{"compound": "monoclinic brownmillerite Ca2Co2O5", "space_group": "P2/c, No. 13", "method": "DFT (r2SCAN)", "Curie point temperature [K]": 439, "mean-field ordering temperature [K]": 621, "bandwidth of the spin-wave dispersion [meV]": 141}
{"compound": "Zr2RuAl3", "space_group": "P63/mmc, No. 194", "method": "DFT (r2SCAN)", "Curie point temperature [K]": 70, "mean-field ordering temperature [K]": 89, "Curie-Weiss temperature θ_CW [K]": 89, "bandwidth of the spin-wave dispersion [meV]": 276}
{"compound": "GdCrVO6", "space_group": "Cc, No. 9", "method": "r2SCAN+U", "Curie point temperature [K]": 35, "mean-field ordering temperature [K]": 51, "Curie-Weiss temperature θ_CW [K]": 13, "bandwidth of the spin-wave dispersion [meV]": 26, "quadratic spin-wave dispersion coefficient [meV Å²]": 13, "exchange stiffness [pJ/m]": 0.46}
{"compound": "Li4PdCrO6", "space_group": "C2, No. 5", "method": "DFT (r2SCAN)", "Curie point temperature [K]": 17, "mean-field ordering temperature [K]": 26, "Curie-Weiss temperature θ_CW [K]": 26, "bandwidth of the spin-wave dispersion [meV]": 10, "quadratic spin-wave dispersion coefficient [meV Å²]": 19, "exchange stiffness [pJ/m]": 0.15}